Computed values

Crystal & Symmetry & Case & Functional & Remark & Result \\
\hline
aqueous species Y(C$_5$H$_7$O$_2$)(H$_2$O)$_6$²⁺ & - & dodecahedral, singlet, ligand bound by 2 carbonyl O; ligand, in any protonation state: acetylacetonate & B3LYP-D4/C-PCM with no outer waters & - & harmonic frequency of the highest-energy normal mode 3837 1/cm \\
Al in place of Hf paired with a vacancy of O at the 180° domain wall on (110) in polar orthorhombic (Pca21) Hf0.5Zr0.5O2 & - & with the tetragonal pattern reversed and the polar layers in register, cations ordered in planes that alternate along c, charge +1, defect at (0, 0, 0) and (0.25, -0.25, -0.25) of the non-polar parent's cell, 3-fold O site, one defect per 74 Å² of wall & PBEsol on r2SCAN+rVV10 geometries & not checked against measurements; uncorrected for its images' field, which can attract the wall; the defect changes its form as the wall passes & absolute energy difference between the two domains 0.587 eV \\
surface reaction (CH$_3$)$_3$CN(a) → CH$_3$C(CH$_2$)(CH$_3$)N(a) + H(a) on the N termination of ε-TaN(10$\bar{1}$1) & - & - & optB88-vdW//rev-vdW-DF2 & the same calculation in rev-vdW-DF2 missed its lab check & barrier height from the adsorbed reactant to the transition state 1.19 eV \\
shorted PbTiO$_3$-based FeCAP (P4mm phase, (001) orientation) with Pt(001) electrodes & - & 17 cation planes thick, ending in TiO2, fcc Pt strained to fit the film, abrupt single-domain model, with Hf in place of all the outermost cations at its top interface & LDA on r2SCAN+rVV10 geometries & not checked against measurements; a band edge may be pinned at the Fermi level & Φ$_{Bn}$(P↑) − Φ$_{Bn}$(P↓), averaged over both interfaces 0.77 eV \\
hexagonal lanthanum oxide & - & Al-on-La substitution, total spin moment of 1 μB in the +1 charge state and 0 μB in the 0 charge state & DD-r2SCAN & the host also self-traps holes; from an extrapolated curve; such barriers missed their lab check, and real ones can be far lower & hole capture barrier E$_b$ (classical, CCD, initial charge state q = 0) 0.01 eV \\
low-density non-crystalline InGaZnO$_4$ (mass density 5.24 g/cm³) & - & H atom (neighbours Ga at 1.62 Å (which has 4 O); nearest O at 2.50 and 2.51 Å) at interstitial H (charge -1; as H on metal; nearest metals Ga at 1.6 Å, Zn at 2.4 Å, Zn at 2.4 Å, Zn at 2.8 Å and In at 3.0 Å) & DFT-r2SCAN & such values missed their lab check, which had only other elements; a learned potential made the glass; usually not the lowest form at this charge & C_Q(²H) 0.060 MHz; quadrupole asymmetry parameter η 0.15 \\
one N atom replacing one O atom in amorphous In-Ga-Zn oxide (In:Ga:Zn atomic ratio 3:1:1) & - & charge +1, as N bonded to an O, with O bonded to Zn at 2.14 Å, In at 2.15 Å, In at 2.27 Å, and N bonded to Ga at 2.03 Å, In at 2.24 Å, In at 2.47 Å & DFT-r2SCAN & a learned potential made the glass & d_O-N 1.538 Å; ω$_{max}$ of the defect (harmonic, host fixed) 748 1/cm; Bader charge q$_{Bader}$ of that O -0.91 e; Bader charge q$_{Bader}$ of that N -0.92 e \\
amorphous SiO$_2$ with 4.1 OH per 100 Å² of surface & - & reaction O-H* + Ru(EtCp)2 → O-Ru(EtCp)* + EtCpH (Ru(EtCp)2 = bis(ethylcyclopentadienyl)ruthenium) at a full inhibitor layer of 1,2,4-triazole (bound by triazole + OH* → C2H2N3* + H2O; 3.4 per nm²), 1.45 nm² supercell & optB88-vdW//r2SCAN+rVV10 & not checked against measurements; from a constrained structure, not a true saddle; one patch of a glass that a learned potential made; the slab has a lower form & TS energy relative to separated reactants 4.90 eV; E$_{TS}$ − E$_{IS}$, with the adsorbed state as initial state (IS) 5.92 eV \\
SiMe3Cl adsorbed on bare α-Al2O3(0001) & - & coverage 0.73 per nm², reacted: split into SiC3H9 (on O) and Cl (on Al), 1 Si-Cl bond opened & HSE06-D3//r2SCAN+rVV10 & not checked against measurements; other products may be lower & ΔE$_{ads}$, reactive, from the gas phase (exothermic < 0) -2.34 eV \\
amorphous In-Zn oxide (In:Zn = 1:2) & - & O atom (bonded to 2 In and 2 Zn; 2.95 Å from the defect) at interstitial H (charge -1; as a hydroxyl; nearest metals Zn at 2.4 Å, In at 2.4 Å, In at 2.8 Å, Zn at 3.0 Å and In at 3.0 Å) & HSE06 on r2SCAN geometries & such values missed their lab check; a learned potential made the glass; it may ionize in a larger cell; metals trap two of the electrons, and in HSE06 such forms are almost never as stable as charge +1; the sign means little, as η is near 1 & NQCC C_Q for ¹⁷O -1.28 MHz \\
polar orthorhombic (space group No. 29) ZrO$_2$ co-substituted with Gd (3.12% of cation sites) and Ga (3.12% of cation sites) plus compensating O-site vacancies (1.56% of O sites) & - & unstressed, one Zr$_{30}$GdGaO$_{63}$ special quasi-random structure, single-domain, long axis labelled 1, positive 3 along the polarization relative to the fluorite parent phase & DFT-HSE06 & not checked against measurements & piezoelectric modulus d$_{33}$ -1.0 pm/V; piezoelectric modulus d$_{31}$ -3.2 pm/V; piezoelectric modulus d$_{32}$ -2.5 pm/V; piezoelectric modulus d$_{15}$ -2.4 pm/V; piezoelectric modulus d$_{24}$ 10.1 pm/V; thin-film piezoelectric coefficient d33,f along c, substrate-clamped -2.63 pm/V \\
MnP-type PtGe & Pnma & r2SCAN structure, axes b < a < c & LAK & - & (ρ₀λ)_a, constant mean free path 18.4 ×10⁻¹⁶ Ω m²; product of bulk resistivity and electron mean free path for current along b, with constant mean free path 16.6 ×10⁻¹⁶ Ω m²; ρ₀λ product along c (constant mean free path approximation) 20.5 ×10⁻¹⁶ Ω m²; ρ×λ figure of merit (constant mean free path, from the isotropic average of the conductivity tensor) 18.3 ×10⁻¹⁶ Ω m² \\
gas-phase reaction GeF4(thf) → GeF4 + THF & - & thf: tetrahydrofuran & a collision-limit estimate on r2SCAN-D4//PBE0-D3(BJ) & not checked against measurements & upper-limit estimate of log10(k$_∞$ / s⁻¹) at T = 200 °C 11.3; upper-limit estimate of log10(k$_∞$ / s⁻¹) at T = 300 °C 12.4 \\
CuAu-type In$_{0.5}$Ga$_{0.5}$As & - & Ti-on-Ga substitution, In and Ga in alternate (001) planes (the real alloy is mostly random), charge +1, atom: In with 4 As at 2.62 to 2.67 Å, 4.2 Å from the defect & HSE06 ΔSCF on r2SCAN geometries & such values missed their lab check, which had only other elements; one k-point can split like atoms by about 0.3 eV & ΔE$_B$(In 3d) relative to the perfect crystal 0.25 eV \\
Pt (platinum) & Fm$\bar{3}$m & γ-line for a rigid shift of 1/2[110] on the (001) plane & LDA on r2SCAN geometries & not checked against measurements & unstable SFE with out-of-plane relaxation only 639 mJ/m² \\
ZrNiP$_2$ & P4/nmm & r²SCAN geometry & LAK + Boltzmann transport with a constant mean free path & the same calculation in r2SCAN missed its lab check; a component's sign depends on the scattering that is assumed; so anisotropic that a polycrystal's value can lie far from the mean & normal Hall coefficient at 295 K (low field along a, negative for n-type conduction) -2.34 ×10⁻¹⁰ m³/C; weak-field ordinary Hall constant at 295 K for a c-axis field (positive if hole-like) -4.23 ×10⁻¹⁰ m³/C; directionally averaged low-field Hall coefficient R$_0$ at T = 295 K -2.97 ×10⁻¹⁰ m³/C \\
isolated Ga atom on suspended pristine single-layer h-BN & - & - & HSE06+rVV10 on r2SCAN+rVV10 geometries & the same calculation in r2SCAN+rVV10 missed its lab check & E$_b$ at the lowest-energy site, relative to the free atom (positive = bound) 0.31 eV; transition-state energy for penetration relative to the free atom 7.14 eV \\
Mo(NMe2)4 adsorbed on TiN(111), with a full layer of NH in the places of the next N & - & associative (non-dissociative) adsorption at 1.08 nm⁻² & r2SCAN+rVV10 & an idealized termination & shortest nonbonded C···H distance between adsorbate C and surface H 2.46 Å \\
F in place of one Sc atom 2.6 Å below the Sc-terminated ScSi(010) surface & - & axes c < a < b, F relaxes off the site & r2SCAN+rVV10 on rescaled rev-vdW-DF2 geometries & the same calculation in rev-vdW-DF2 missed its lab check on pure metals & F_Sc defect formation energy with chemical potentials fixed by gas-phase HF minus ½ H$_2$ for F and the elemental solid for Sc 2.27 eV; segregation energy relative to the equivalent site 4.8 Å below the surface (negative if this site is favored) -0.08 eV \\
Si (Fd-3m) with Al on 0.781% of the Si sites (3.9×10²⁰ cm⁻³) & - & periodic array of neutral dopants, at the undoped r2SCAN lattice, no spin-orbit coupling & DFT-r2SCAN & not checked against measurements & number of delocalised holes introduced per dopant 1 \\
gas-phase dissociative electron attachment e⁻ + AcOEt → CH3CH2OCO⁻ + CH3 & - & parent molecule: ethyl acetate & B2GP-PLYP-D3(BJ)//ωB97X-D3(BJ) & not checked against measurements & minimum energy thermochemically required for the reaction at 0 K 2.68 eV \\
reaction Mo(C6H6)* → Mo(cyclo[CCHCHCHCHCH])* + H* on Si-terminated hexagonal MoSi2(10-11) & - & - & r2SCAN+rVV10//rev-vdW-DF2 & the same calculation in rev-vdW-DF2 missed its lab check & barrier height from the adsorbed reactant to the transition state 2.13 eV \\
Al(CH$_3$)Br* → AlBr* + CH$_3$* on Al/Sc-terminated Al$_3$Sc(111) & - & - & RPBE//rev-vdW-DF2 & this method puts whole depositions too far uphill & reaction energy relative to isolated adsorbed species, without coadsorbate interactions 0.36 eV \\
gas-phase dissociative ionization e⁻ + EtSH → CH2CH2SH + H⁺ + 2 e⁻ & - & parent molecule: ethanethiol & r2SCAN-D4//ωB97X-D3(BJ) & not checked against measurements & minimum energy thermochemically required for the reaction at 0 K 17.63 eV \\